{"compound": "CsFeCrTe2", "space_group": "I-4m2", "method": "r2SCAN+rVV10", "density ρ [g/cm^3]": 5.54, "cohesive energy [eV atom⁻¹]": 3.44, "total DOS at the Fermi energy [per eV per atom]": 0.085}
{"compound": "antimony sulfobromide (SbSBr)", "space_group": "Pnma", "expt.": "density 4.94 g/cm³ (298 K, X-ray)", "method": "optB86b-vdW", "density ρ [g/cm^3]": 4.86, "decomposition energy ΔEd (compound minus competing phases) [meV/atom]": -47}